tetragonal CuZrP in P4/nmm, tetragonal
functional: DFT (r2SCAN)
ε″ (interband, 3 eV): 14
ε″ (interband, 5 eV): 9.7

rhombohedral Ga$_2$V$_5$C$_3$ in R-3m, rhombohedral
functional: DFT (r2SCAN)
ε″ (interband, 0.5 eV): 53
ε″ (interband, 0.75 eV): 29
ε″ (interband, 1 eV): 26
ε″ (interband, 1.25 eV): 25
ε″ (interband, 1.5 eV): 25
ε″ (interband, 2 eV): 18

CuAl2 in I4/mmm
functional: DFT (r2SCAN)
ε″ (interband, 0.5 eV): 123
ε″ (interband, 0.75 eV): 58
ε″ (interband, 1 eV): 30
ε″ (interband, 1.25 eV): 16
ε″ (interband, 1.5 eV): 12
ε″ (interband, 2 eV): 12

tetragonal GaPd$_6$Nb in P4/mmm, tetragonal
functional: DFT (r2SCAN)
ε″ (interband, 0.5 eV): 12
ε″ (interband, 0.75 eV): 32
ε″ (interband, 1 eV): 58
ε″ (interband, 1.25 eV): 51
ε″ (interband, 1.5 eV): 45
ε″ (interband, 2 eV): 35

monoclinic SnAg$_5$Se$_6$ in C2/m, monoclinic
functional: DFT (r2SCAN)
ε″ (interband, 3 eV): 5.6
ε″ (interband, 5 eV): 11

orthorhombic Ga$_2$Au$_5$Sr in Immm, orthorhombic
functional: DFT (r2SCAN)
ε″ (interband, 0.5 eV): 70
ε″ (interband, 0.75 eV): 51
ε″ (interband, 1 eV): 37
ε″ (interband, 1.25 eV): 32
ε″ (interband, 1.5 eV): 26
ε″ (interband, 2 eV): 17

tetragonal In$_2$PtPdBa in P4/nmm, tetragonal
functional: DFT (r2SCAN)
ε″ (interband, 0.5 eV): 60
ε″ (interband, 0.75 eV): 38
ε″ (interband, 1 eV): 33
ε″ (interband, 1.25 eV): 25
ε″ (interband, 1.5 eV): 21
ε″ (interband, 2 eV): 13

hexagonal ZnZrMg$_{14}$ in P-6m2, hexagonal
functional: DFT (r2SCAN)
ε″ (interband, 3 eV): 7.6
ε″ (interband, 5 eV): 1.2

orthorhombic Sn$_2$Zr$_3$Hf$_3$ in Pmmm, orthorhombic
functional: DFT (r2SCAN)
ε″ (interband, 3 eV): 15
ε″ (interband, 5 eV): 9.8

rhombohedral Sc$_8$C$_3$NS$_3$ in R-3m, rhombohedral
functional: DFT (r2SCAN)
ε″ (interband, 0.5 eV): 25
ε″ (interband, 0.75 eV): 9.8
ε″ (interband, 1 eV): 5.2
ε″ (interband, 1.25 eV): 3.1
ε″ (interband, 1.5 eV): 3.7
ε″ (interband, 2 eV): 6.5

monoclinic InPdSr in C2/m, monoclinic
functional: DFT (r2SCAN)
ε″ (interband, 0.5 eV): 36
ε″ (interband, 0.75 eV): 37
ε″ (interband, 1 eV): 43
ε″ (interband, 1.25 eV): 32
ε″ (interband, 1.5 eV): 20
ε″ (interband, 2 eV): 9.1

monoclinic AuHf$_4$Sb in C2/m, monoclinic
functional: DFT (r2SCAN)
ε″ (interband, 3 eV): 17
ε″ (interband, 5 eV): 9.3